non-crystalline In-Ga oxide of metal composition In:Ga = 1:2, Ga atom (bonded to 4 O; 3.38 Å from the defect) at an O vacancy (charge 0; the missing O was bonded to 1 In and 2 Ga; nearest metals Ga at 1.7 Å, In at 1.8 Å, Ga at 2.4 Å, Ga at 3.4 Å and Ga at 3.4 Å)
functional: HSE06 on r2SCAN geometries
remark: such values missed their lab check; a learned potential made the glass; it may ionize in a larger cell; the sign means little, as η is near 1
quadrupole coupling C_Q of ⁷¹Ga: -14.5 MHz

cubic Sc2O3 [Ia-3], Nb incorporated on the Sc sublattice, on the 8a site with 6 O neighbours at a mean 2.12 Å, with the pure elements as reservoirs
functional: rev-vdW-DF2 with HSE06 band edges
remark: not checked against measurements
formation energy with Fermi level in mid gap: 2.19 eV
most stable charge with Fermi level in mid gap: 2 e

reaction Ti(N(CH3)2)2Cl2* → Ti(N(CH3)2)Cl2* + N(CH3)2* on Al-terminated γ-TiAl(110) precovered with 3.7 CH3CH(CH2)CH3 per nm², 1.37 nm² cell
functional: optB88-vdW//rev-vdW-DF2
remark: the same calculation in rev-vdW-DF2 missed its lab check on clean surfaces' barriers; the surface itself rearranges; the layer rearranges into a higher form than its reference, and a lower one may exist; may include a further rebuilding of the surface; it binds differently on the clean surface
energy of the transition state less that on the clean surface, both relative to the gas: 3.01 eV

θ-Al2O3 [C2/m], diffusion of interstitial Mo, path: the lowest for long-range travel along one line, charge +2
functional: DFT-HSE06
remark: a rival form or path lies close; the supercell may bias an open shell's anisotropy; not checked against measurements
slope of the migration barrier with tensile biaxial strain in the (001) plane: -429 meV/%
slope of the migration barrier with tensile strain under uniaxial stress along [100]: -145 meV/%

hydroxylated bixbyite Y2O3(111) (3.1 bridging OH per nm²) with adsorbed SF6, coverage 0.52 per nm², intact
functional: RPBE-D3//r2SCAN+rVV10
remark: not checked against measurements; at best metastable, as a reacted form is lower in r2SCAN+rVV10
adsorption energy (negative if bound): -0.27 eV

Ni2Al3 [P-3m1], unsupported (10-10) film with a thickness of 1.8 nm, made, 16 atomic layers, both faces Al-terminated, 300 K, current along [0001]
functional: RPBE on rescaled r2SCAN geometries
remark: not checked against measurements
ballistic conductance per width (Fermi level shifted by -0.2 eV): 9.37 G₀/nm
ballistic conductance per width (Fermi level shifted by -0.1 eV): 8.13 G₀/nm
ballistic conductance per width (Fermi level shifted by +0.1 eV): 8.26 G₀/nm
ballistic conductance per width (Fermi level shifted by +0.2 eV): 9.06 G₀/nm

an extra Sn atom in amorphous SiO2 with one OH group to six Si, Fermi level at mid-gap
functional: DFT-r2SCAN
remark: not checked against measurements; the glass is a bond-switching model; no lower charge was tried
most stable charge state: 0.00 e

aqueous cleavage of the Si-Si bond of Si(OH)3-SiH2CH3 (a cluster model of carbon-doped silicon) by F⁻, 3 further explicit waters, etchant at 1 mol/L, an alternative to the lowest path found, associative path
functional: r2SCAN-D4/SMD//B3LYP-D4
remark: this method missed its lab check
Gibbs energy barrier at 25 °C (largest rise from the reactants or any minimum reached first): 74.6 kJ/mol

gas-phase protonolysis Zr(N(CH3)2)4 + N2H4 → Zr(N(CH3)2)3(NH2NH) + HN(CH3)2
functional: PBE0-D3(BJ)//ωB97X-D3(BJ)
remark: the same calculation in ωB97M-V missed its lab check on activation energies
activation enthalpy at 298 K (from separated reactants, singlet path): -20.3 kJ/mol

zinc-blende InP [F-43m], Ga on P's site, in its lowest form at each charge
functional: DFT-HSE06
remark: the same atoms are lower as another defect; the spin is unsure
relaxation volume (charge +1, Fermi level at the valence band top): 13.4 Å³
relaxation volume (charge +1, Fermi level at the conduction band bottom): 27.6 Å³
slope of the formation energy with tensile biaxial strain in the (001) plane (charge +1, Fermi level at the valence band top): -54 meV/%
slope of the formation energy with tensile strain under uniaxial stress along [110] (charge +1, Fermi level at the valence band top): -27 meV/%

w-AlN, Ti incorporated on the Al sublattice complexed with C incorporated on the N sublattice, charge +1, spin 1/2, about C3v symmetry, nucleus: Al with 3 N at 1.87 to 1.89 Å and 1 C at 1.98 Å, 1.98 Å from the atom with the most spin, mean of 3 alike
functional: r2SCAN on HSE06 geometries
remark: the isotropic part lacks core polarization
isotropic ²⁷Al hyperfine coupling a: -21.7 MHz
axial ²⁷Al hyperfine coupling b (A∥ = a + 2b): 1.71 MHz

interstitial H near the HfO2/InP(001) interface, the InP being In-terminated, 4.5 Å into the InP from interface 2, the lower cation-terminated (001) face of InP against HfO2, bonded to 1 H at charge +1, bonded to 1 In at charge -1
functional: DFT-HSE06
remark: one site in one model; one charge is only metastable; the defect moves or rebonds away from this site; its depth differs with its charge; this method missed its lab check; includes rebonding
vertical level above valence band of InP (charge 0 to +1): 0.93 eV
relaxation energy after the vertical transition (charge 0 to +1): 2.20 eV
mass-weighted displacement ΔQ between the charge states (+1/0): 18.4 amu^½ Å

oxygen vacancy with incorporated nitrogen near the interface between amorphous SiO2 and the amorphous InGaZnO4 beneath it, 6.3 Å into the amorphous InGaZnO4 from interface 2
functional: DFT-r2SCAN
remark: one site in one model; a metastable level in HSE06; the glass itself may hold the carrier; the same calculation in HSE06 missed its lab check
transition level above valence band of amorphous InGaZnO4 (+1/0): 1.28 eV
transition level above valence band of amorphous InGaZnO4 (0/-1): 1.29 eV

perovskite SrTiO3 with 3 Nd for Sr and 3 Al for Ti in 8 formula units, one quasi-random cell, stress-free, space group P1
functional: DD-PBE0 on r2SCAN+rVV10 geometries
remark: not checked against measurements; 4f levels left out
calculated band gap: 3.65 eV

argon grain-boundary diffusion along the CSL Σ5 (310)[001] symmetric tilt boundary in face-centred cubic rhodium
functional: DFT-PBEsol
remark: the same calculation in r2SCAN missed its lab check
activation energy including any defect formation (along [001]): 2.20 eV
activation energy including any defect formation (along [1-30]): 2.43 eV

HfO2/SiO2 on a (110)-oriented silicon substrate, O vacancy (charge 0; 4.8 Å into the amorphous HfO2 from the SiO2/HfO2 interface nearest the channel's upper face; nearest its centre are Hf at 1.9 Å, Hf at 2.1 Å and O at 2.5 Å) in a stack
functional: PBEsol on HSE06 geometries
remark: atoms' shifts narrowly missed their lab check; one small model of the interface
initial-state Hf 4f binding-energy shift caused by the defect (one atom 1.9 Å from the defect's centre): 0.01 eV
initial-state Hf 4f binding-energy shift caused by the defect (one atom 2.1 Å from the defect's centre): -0.13 eV
initial-state O 1s binding-energy shift caused by the defect (one atom 2.5 Å from the defect's centre): 0.29 eV
initial-state Hf 4f binding-energy shift caused by the defect (one atom 2.6 Å from the defect's centre): -0.03 eV
initial-state O 1s binding-energy shift caused by the defect (one atom 2.7 Å from the defect's centre): 0.42 eV
initial-state O 1s binding-energy shift caused by the defect (one atom 2.8 Å from the defect's centre, the lower in value of 2 sorts there): 0.01 eV

intermediate in the aqueous cleavage of the Ge-O bond of Ge(OH)3-OSiH3 (a cluster model of SiGe's oxide) by F⁻, 2 further explicit waters, etchant at 1 mol/L, associative path; at this point: adduct
functional: B3LYP-D4/C-PCM
Ge-O distance (bond to the leaving group): 1.867 Å
Ge-F distance (new bond): 1.897 Å
angle between the new bond and the bond to the leaving group: 179 degrees

non-crystalline Ga-Zn oxide of metal composition Ga:Zn = 2:1, Ga atom (bonded to 4 O; 3.92 Å from the defect) at an O vacancy (charge 0; the missing O was bonded to 2 Ga and 1 Zn; nearest metals Ga at 1.5 Å, Ga at 1.6 Å, Zn at 2.4 Å, Zn at 3.1 Å and Ga at 3.2 Å)
functional: HSE06 on r2SCAN geometries
remark: such values missed their lab check; a learned potential made the glass
quadrupole coupling C_Q of ⁷¹Ga: -14.9 MHz

amorphous phase of In-Ga-Zn-O with 2:1:3 cation stoichiometry, O atom (neighbours Zn at 1.90 Å (which has 4 O), Zn at 1.97 Å (4 O), Zn at 1.99 Å (4 O), In at 2.17 Å (5 O); 2.78 Å from the defect) at an O vacancy holding one H (charge -1; as H on metal; the missing O was bonded to 1 In, 1 Ga and 1 Zn; nearest metals Zn at 1.7 Å, Ga at 1.7 Å, In at 2.3 Å, In at 2.8 Å and Zn at 3.2 Å)
functional: HSE06 ΔSCF on r2SCAN geometries
remark: not checked against measurements; a learned potential made the glass; it may ionize in a larger cell; metals trap two of the electrons, and in HSE06 such forms are almost never as stable as charge +1; without the cell's charged background, about 0.2 eV higher per unit of positive charge
core-level O 1s binding-energy shift (relative to its element's mean in the defect-free film): -0.48 eV

Pca2_1 ZrO2 (111) slab in vacuum (6 cation layers), polar axis c, with 1 × (OH⁻ added on the positive face and H⁺ added on the negative face), doped with 2 La for Zr and 1 O vacancy per 46 Å² cell, dopants in the middle layers
functional: r2SCAN on r2SCAN+rVV10 geometries
remark: not checked against measurements; the doped film is only metastable; sensitive to the arrangement of H; its sign can depend on which middle layer the dopants took
change on doping in the vacuum-level step (polarization's positive face minus polarization's negative face): 0.30 eV

a shorted capacitor of wurtzite Al0.86Sc0.14N (0001) between WSi2(110) electrodes, 8 cation planes thick, ordered alloy with zigzag chains of the rarer cation, tetragonal WSi2 strained to fit the film, abrupt single-domain model, at the interface that the polarization points toward
functional: r2SCAN+rVV10
remark: not checked against measurements; the electrode is strained by up to 7.7%; an electrode reconstructed
areal density of contacts from the film's Sc to the electrode's Si: 3.3 per nm²
shortest length of contacts from the film's Sc to the electrode's Si: 2.78 Å
mean length of contacts from the film's Sc to the electrode's Si: 2.82 Å
areal density of contacts from the film's Sc to the electrode's W: 3.3 per nm²
shortest length of contacts from the film's Sc to the electrode's W: 3.38 Å
mean length of contacts from the film's Sc to the electrode's W: 3.55 Å

reaction Ir(EtCp)(cod)* + H* → Ir(cod)* + EtCpH* on Ir(100), EtCpH: 1-ethylcyclopentadiene, cod: 1,5-cyclooctadiene
functional: r2SCAN+rVV10//rev-vdW-DF2
remark: this method puts whole depositions too far uphill
reaction energy (each species adsorbed separately): -3.42 eV

isolated Ru adatom at the A-type step (square microfacet) of Ru(0001), with every third edge site occupied by Ni
functional: transition-state theory on PBEsol
remark: the same calculation in r2SCAN+rVV10 missed its lab check on barriers; a lower route may have been missed; functionals disagree on its spin; the added element's arrangement is assumed; the prefactor is assumed, and may be tenfold off
rate per path of descending the step by exchange (25 °C): 240 s⁻¹
rate per path of descending the step by exchange (100 °C): 26000 s⁻¹
rate per path of descending the step by exchange (250 °C): 5.7e+06 s⁻¹
rate per path of descending the step by exchange (400 °C): 1.1e+08 s⁻¹

a-SiCN:H with 21 at.% H (modeled as Si46N32C26H28), reaction Si-H + HCl → Si-Cl + H2 of one molecule with one Si-H bond, at one 1.49 Å bond picked as typical, with the attacked Si bonded to 1 H, 1 N and 2 C, and the leaving H to 1 Si
functional: r2SCAN+rVV10
remark: barely checked against measurements; the glass is a bond-switching model; other bonds change too; this glass's gap and easiest reactions may be those of defects; probably about 0.2 eV too low, to judge by coupled cluster on molecules
transition-state energy (relative to the free gas and the empty glass): 1.25 eV
activation barrier (from the molecule's lowest state beside the bond): 0.54 eV

MgZnO2 (Pmc2₁) with Mo replacing 3.12% of the Mg atoms, a dopant density of 6.6×10²⁰ cm⁻³, ordered alloy, periodic array of neutral dopants, at the undoped r2SCAN lattice, site symmetry 1, no spin-orbit coupling
functional: DFT-r2SCAN
remark: not checked against measurements; another form is close in energy, and other methods may prefer it
calculated mean energy of the majority-spin impurity band in the gap (above the valence band edge): 1.67 eV
calculated bottom of the majority-spin impurity band in the gap (above the valence band edge): 1.56 eV
calculated top of the majority-spin impurity band in the gap (above the valence band edge): 1.79 eV
filling of the majority-spin impurity band in the gap: 100 %
share on Mo of the majority-spin impurity band in the gap: 76 %
share on Mo's neighbors of the majority-spin impurity band in the gap: 16 %

gas-phase reaction SiH2Cl2 + CH3CH2OH → SiH2ClOCH2CH3 + HCl
functional: ωB97M-V//ωB97X-D3(BJ)
remark: this method missed its lab check on activation energies; part of the path wasn't followed, so the barrier may be higher
activation enthalpy at 298 K (from separated reactants, singlet path): 28.2 kJ/mol

wet chemical oxidation of the Si-Ge bond in SiGe (cluster model Si(GeH3)(OH)2-GeH3) by HO2⁻ in water, 2 further explicit waters, etchant at 1 mol/L, multistep oxidation
functional: ωB97M-V/SMD//B3LYP-D4
remark: this method missed its lab check; the change with temperature is unreliable; rough, as its top isn't a saddle; ωB97M-V's barriers for Ge and SiGe are far above those from measured etch rates
Gibbs energy barrier at 80 °C (largest rise from the reactants or any minimum reached first): 35.4 kJ/mol
log10 of the Eyring rate per bond in s⁻¹ (80 °C, 1 mol/L of etchant): 7.6

amorphous phase of In-Ga-Zn-O with 1:3:2 cation stoichiometry, Zn atom (bonded to 4 O; 3.36 Å from the defect) at interstitial H (charge -1; as H on metal; nearest metals Zn at 1.8 Å, In at 2.0 Å, Zn at 2.6 Å, Ga at 2.8 Å and Ga at 2.9 Å)
functional: DFT-r2SCAN
remark: such values missed their lab check; a learned potential made the glass; usually not the lowest form at this charge
quadrupole coupling C_Q of ⁶⁷Zn: 50.9 MHz
field-gradient asymmetry η: 0.06

gaseous Ge(dmae)2, name: bis(2-dimethylaminoethoxo)germanium
functional: ωB97M-V//ωB97X-D3(BJ)
remark: not checked against measurements
vertical ionization energy: 7.26 eV
adiabatic ionization energy: 6.50 eV

bare Au(111), ordered monolayer of the sulfonic acid C18H38O3S (R-SO3H → RSO3* + ½ H2, R = octadecyl), 3.43 molecules per nm², 1 per cell
functional: r2SCAN+rVV10 on rev-vdW-DF2 geometries
remark: this kind of calculation missed its lab check; such changes were mostly too negative; without the herringbone reconstruction
change in work function on coating: 0.87 eV

single Ar atom inserted into amorphous Ru50Ta50, in one cell, at the most stable site, with nearby atoms Ta 2.55, Ru 2.63, Ta 2.64, Ta 2.76, Ru 2.89, Ta 2.90, Ta 3.24 Å away, without zero-point energy
functional: DFT-r2SCAN
remark: not checked against measurements; a most stable site has a host atom moved to another place, and a lower one may have been missed; a learned potential made the glass
solution energy at the most stable site (per atom, from Ar gas): 6.40 eV

reaction SiH3CH3* → CH3* + SiH3* on Si-terminated MnP-type RhSi(011) (axes b < a < c) precovered with 8.8 Cl per nm², 1.58 nm² cell
functional: rev-vdW-DF2
remark: the saddle has no imaginary mode on a rigid slab
C-Si distance in the transition state (breaking bond): 2.10 Å
net Bader charge on the adsorbate in the transition state: 0.20 e
zero-point correction to the forward barrier: -0.02 eV